MgNa2H4 [No. 139], wavelength: 248, thickness: 2000, diameter: 50, bias: 3, gap: HSE06, bands: semilocal; HSE06, without spin-orbit coupling; theoretical photodiode band gap 4.53 eV
AlMgSbTe [No. 31], wavelength: 355, thickness: 2000, diameter: 80, bias: 5, gap: HSE06, bands: semilocal, shift: 0.83; HSE06, with r2SCAN's spin-orbit correction and a shift set by hand (remark: with an input set by hand); theoretical photodiode band gap 3.01 eV
ordered Mg0.5Cd0.5SnP2 [No. 82], wavelength: 470, thickness: 500, diameter: 20, bias: 1.2, gap: HSE06, bands: semilocal; HSE06, with r2SCAN's spin-orbit correction; theoretical photodiode band gap 1.66 eV
As2SO8 [Cc], wavelength: 266, thickness: 1200, diameter: 40, bias: 3, gap: HSE06, bands: semilocal; HSE06, with r2SCAN's spin-orbit correction; theoretical photodiode band gap 3.69 eV